α-alumina, pair made of a F atom occupying an O lattice site and a Ga atom occupying an Al lattice site (F_O–Ga_Al), charge 0, spin 1/2, about C1 symmetry, nucleus: O with 3 Al at 1.81 to 1.93 Å and 1 Ga at 2.25 Å, 2.25 Å from the atom with the most spin
functional: HSE06 hybrid DFT
remark: this charge is never the stable one
net p spin on the atom (in its PAW sphere): 0.042 electrons